Calculated properties

| crystal | symmetry | case | functional | remark | result |
|---|---|---|---|---|---|
| SrMgZnSi2 | I-4m2 | - | SevenNet-l3i5 (machine-learned potential) | - | softest optical mode frequency at q = 0 (negative if unstable) 82.07 cm⁻¹ |
| Co₂FeSn₃ | Cmmm, No. 65 | - | r2SCAN | not the ground state; doubtful: it relaxed to a cell whose proportions differ from the given one's by over 8% | softest optical mode frequency at q = 0 (negative if unstable) 81.28 cm⁻¹ |
| Zr₃TiC | Pm-3m, No. 221 | - | WC | - | softest optical mode frequency at q = 0 (negative if unstable) 148.2 cm⁻¹ |
| WPtCu | P4/nmm, No. 129 | - | WC | - | softest optical mode frequency at q = 0 (negative if unstable) 58.32 cm⁻¹ |
| Sc₂Zr₂O₇ | Fd-3m, No. 227 | - | MACE-MPA-0 (machine-learned potential) | - | softest optical mode frequency at q = 0 (negative if unstable) -167.1 cm⁻¹ |
| rock-salt zinc selenide | - | ε_biax = +3% in the (001) plane, all other strains zero | PBEsol | - | softest optical mode frequency at q = 0 (negative if unstable) -50.65 cm⁻¹ |
| Cd2Pb2ZnSe5 | R3m | on the lattice of Cd2Hg2ZnSe5 | PBEsol | - | softest optical mode frequency at q = 0 (negative if unstable) -39.76 cm⁻¹ |
| In4Ga2P3As3 | P3m1 | at 3 GPa | r2SCAN | - | softest optical mode frequency at q = 0 (negative if unstable) 30.97 cm⁻¹ |
| Al₂Ga₂SbAs₃ | Pmm2, No. 25 | ε_biax = +1.5% in the (001) plane, all other strains zero | r2SCAN | - | softest optical mode frequency at q = 0 (negative if unstable) 61.47 cm⁻¹ |
| rock-salt indium phosphide | - | +1% isotropic strain within the (110) plane | r2SCAN | - | softest optical mode frequency at q = 0 (negative if unstable) 133.8 cm⁻¹ |
| Sc₃Te₂Se | P-3m1, No. 164 | uniaxial [0001] strain of -4.5% | MACE-MPA-0 (machine-learned potential) | - | softest optical mode frequency at q = 0 (negative if unstable) 85.62 cm⁻¹ |
| Li₂CaBr₄ | C2/m, No. 12 | - | PBEsol | - | softest optical mode frequency at q = 0 (negative if unstable) 41.37 cm⁻¹; ε∞ (isotropic average) 3.057; long-wavelength index of refraction (isotropic average) 1.748 |